At the r²SCAN level, AgLa2Si3 in No. 69 shows a bulk modulus of 89 GPa.
According to r²SCAN, As2Ge2NbTa in No. 99 has a bulk modulus of 153 GPa.
According to r²SCAN, Ba2HfO2S2 in No. 139 has a bulk modulus of 80 GPa.
According to r²SCAN, FeNi4Ga in C2/m has a bulk modulus of 194 GPa.
According to r2SCAN+U, Co3La4NiO12 in No. 2 has a bulk modulus of 166 GPa.
At the r²SCAN level, Hf4CoGa3 in Pmm2 shows a bulk modulus of 133 GPa.
According to r²SCAN, CHf5N4 in No. 87 has a bulk modulus of 274 GPa.
At the r²SCAN level, Ca2GePt2 in No. 15 shows a bulk modulus of 85 GPa.
At the r²SCAN level, CuGaY2 in No. 123 shows a bulk modulus of 73 GPa.
According to r²SCAN, CoNiP2 in No. 26 has a bulk modulus of 169 GPa.
At the r²SCAN level, Si4Sr3 in No. 136 shows a bulk modulus of 41 GPa.
According to r2SCAN+rVV10, C12H8Ag2FeN8 in No. 15 has a bulk modulus of 30 GPa.